| Formula | Case | Functional | Remark | Result |
|---|---|---|---|---|
| bare a-Al2O3 surface | Cl atom (bonded to Al of the surface) of reacted BCl3 (split into BCl2 (on Al and O) and Cl (on Al)), surface concentration Γ = 0.90 nm⁻² | r2SCAN+rVV10 | one small patch, and a learned potential made the glass; other products may be lower | Cl–Al bond length to the surface 2.19 Å; Δz above the uppermost heavy atom of the adsorbate-free surface 0.4 Å |
| In-Ga-Zn oxide (amorphous, 1:4:1 metal atomic ratio) | O atom (bonded to 2 In and 1 Ga; 2.89 Å from the defect) at an O vacancy (charge 0; the missing O was bonded to 3 Ga; nearest metals Ga at 1.4 Å, Ga at 1.7 Å, Ga at 2.4 Å, Ga at 3.5 Å and In at 3.6 Å) | HSE06 on r2SCAN geometries | such values missed their lab check; a learned potential made the glass | ¹⁷O QCC (C_Q) 6.00 MHz |